DFT results

crystal, space group, method, ΔHf [eV/atom]
CuNiCoSnS4, P2, r2SCAN+rVV10, -0.43